Simulation summary

Formula  Symmetry  Functional  Static dielectric constant  lab value
Ni<sub>2</sub>Fe<sub>3</sub>P<sub>6</sub>TeO<sub>24</sub>  R3, rhombohedral  r²SCAN+U and HSE06  9.5  -
Ga2AlN3  Imm2  r2SCAN  9.2  -
BaSc2Ge3O10  P21/m  r2SCAN  11.9  -
Rb<sub>2</sub>Ni<sub>3</sub>S<sub>4</sub>  Fmmm, orthorhombic  r2SCAN  8.8  -
CaMnF<sub>5</sub>  C2/c, monoclinic  r²SCAN+U and HSE06  5.8  -
InAlSb<sub>2</sub>  R3m, rhombohedral  r²SCAN and r²SCAN+rVV10  13.7  -
rhodium diarsenide  P2<sub>1</sub>/c, monoclinic  r2SCAN  32.1  -
AgNiF3  Cmcm  r²SCAN+U and HSE06  7.2  -
LaHBr2  P63/mmc  r²SCAN and r²SCAN+rVV10  7.0  -
GaSiAsTe  P3m1, trigonal  r²SCAN and r²SCAN+rVV10  10.7  -
ScAlV<sub>2</sub>O<sub>6</sub>  P1, triclinic  r²SCAN+U and HSE06  14.8  -
4H-cadmium dibromide  -  r²SCAN and r²SCAN+rVV10  7.5  CdBr2 (C19, R-3m): static permittivity 8.6
zinc orthosilicate  I-42d, tetragonal  r2SCAN  8.9  Zn2SiO4 (willemite, R-3): static permittivity 6.6 (ceramic, at microwave frequency)
Ag<sub>5</sub>CuF<sub>8</sub>  I-4, tetragonal  r²SCAN and HSE06  15.9  -
Ag<sub>2</sub>ScInO<sub>4</sub>  P-3m1, trigonal  r2SCAN  10.5  -
BaAs2O6  C2/c  r2SCAN  9.6  -
Ba2YbBiO6  R-3  r²SCAN and PBEsol+U  23.5  -
LiVSi<sub>2</sub>O<sub>6</sub> clinopyroxene  C2/c, monoclinic  r²SCAN+U and HSE06  8.6  -
ZnCr<sub>2</sub>VO<sub>6</sub>  P1, triclinic  r²SCAN+U and HSE06  15.0  -
half-Heusler CePdBi  -  r²SCAN+rVV10 and HSE06  19.3  -
M'-erbium orthotantalate  -  r2SCAN  16.0  -
CaGeSiO<sub>5</sub>  C2/c, monoclinic  r2SCAN  10.6  -
YAuSe<sub>2</sub>  Pmn2<sub>1</sub>, orthorhombic  r²SCAN and r²SCAN+rVV10  19.8  -
BaZnOTe  P6<sub>3</sub>mc, hexagonal  r²SCAN and r²SCAN+rVV10  11.1  -
RbInS<sub>2</sub>  I4/mcm, tetragonal  r²SCAN and r²SCAN+rVV10  7.6  -
Mg(H<sub>2</sub>PO<sub>4</sub>)<sub>2</sub>·2H<sub>2</sub>O  P2<sub>1</sub>/c, monoclinic  r²SCAN and r²SCAN+rVV10  5.1  -
Cs<sub>2</sub>S<sub>2</sub>O<sub>3</sub>·H<sub>2</sub>O  C2/m, monoclinic  r2SCAN  6.4  -
CdAlSbSe  R3m, rhombohedral  r²SCAN and r²SCAN+rVV10  10.8  -
Na<sub>3</sub>VOS<sub>3</sub>  Pnma, orthorhombic  r2SCAN  8.1  -
spinel manganese thiochromite  Fd-3m, cubic  r²SCAN and HSE06  10.0  -
SrCuSbSe<sub>3</sub>  P2<sub>1</sub>/m, monoclinic  r²SCAN and r²SCAN+rVV10  48.4  -
zinc-blende GaSb  F-43m  r²SCAN and r²SCAN+rVV10  16.3  static permittivity 15.7 (300 K)